Calculations on one impact of a neutral 25 eV Ar atom on α-quartz SiO2(0001) with 9.7 geminal silanols per nm², after adding 5.6 HF per nm² (incident along the normal, aimed at a point 0.1 Å from the highest Si atom, on a line that passes 0.63 Å from O 3.1 Å above the top and 0.63 Å from H 2.6 Å above the top, slab at 0 K, depths below the host's highest atom, negative above it) with r²SCAN molecular dynamics (remark: the total energy wasn't well conserved; one trajectory, not a mean) yield a potential energy gained by the system at time 53.3 fs of 8.44 eV, a potential energy gained by the system at time 121.3 fs of 12.56 eV, a potential energy gained by the system at time 207.9 fs of 11.45 eV, a potential energy gained by the system at time 294.7 fs of 9.74 eV and a potential energy gained by the system at time 412 fs of 8.82 eV.
With r²SCAN molecular dynamics, we obtain for one impact of a neutral 25 eV Ar atom on fluorinated (-111) facet of m-HfO2 carrying 18.3 F per nm² (incident at 55° from the normal, on a line that passes 1.85 Å from F 1.2 Å above the top and 0.91 Å from F 0.9 Å above the top, slab at 0 K, depths below the host's highest atom, negative above it) (remark: the total energy wasn't well conserved; one trajectory, not a mean) a potential energy gained by the system at time 165.5 fs of 10.15 eV, a potential energy gained by the system at time 207.5 fs of 8.17 eV and a potential energy gained by the system at time 249.5 fs of 10.49 eV.
Calculations on the recoil ejection of Mo from the surface of surface obtained by adding 5.1 S atoms per nm² to bare Mo(100) (kick along the outward normal to the Mo atom, which has 9 Mo-Mo and 2 Mo-S bonds to the surface and lies 1.06 Å below the highest atom, 0.79 nm² cell at 0 K, one trajectory after a recoil of 7.681 eV) with r²SCAN molecular dynamics yield a potential energy gained by the system at time 14.66 fs of 1.12 eV, a potential energy gained by the system at time 27.67 fs of 2.33 eV, a potential energy gained by the system at time 45.41 fs of 3.37 eV, a potential energy gained by the system at time 65.81 fs of 4.49 eV, a potential energy gained by the system at time 85.69 fs of 5.15 eV and a potential energy gained by the system at time 115.42 fs of 5.83 eV.